We ran r2SCAN+rVV10 on α-PbO2-type SnO$_2$ [Pbcn] and found that its r2SCAN phonon thermal conductivity in the a direction at 300 K from Boltzmann transport theory is 27.52 W/(m K), its κ$_{ph}$(300 K) parallel to b from the Peierls–Boltzmann equation at the r²SCAN level is 25.11 W/(m K), its κ$_L$,c(300 K) from DFT (r2SCAN) + phonon BTE is 31.80 W/(m K), its κ-weighted median phonon MFP (r2SCAN, BTE, 300 K) is 96.8 nm, its isotopically pure average lattice thermal conductivity at 300 K (r2SCAN, BTE) is 29.29 W/(m K) and its Γ$_{4ph}$/Γ$_{total}$ of heat-carrying phonons at 300 K (r2SCAN, BTE) is 2.4 %. In the lab, SnO2 (rutile, P42/mnm) shows a thermal conductivity of 55 W/(m K) (in the basal plane). In the lab, SnO2 (tetragonal, P42/mnm) shows a thermal conductivity of 51.4 W/(m K) (single crystal, along c, 298 K, laser flash).